| Compound | Space group | Case | Functional | Distance from the Na atom to its nearest neighbour, O (charge +1) [Å] | Distance from the Na atom to its nearest neighbour, O (charge 0) [Å] |
|---|---|---|---|---|---|
| Pb<sub>2</sub>ZrTiO<sub>6</sub> | R3m, #160 | sodium interstitial (Na<sub>i</sub>) | DFT-r2SCAN | 2.14 | 2.16 |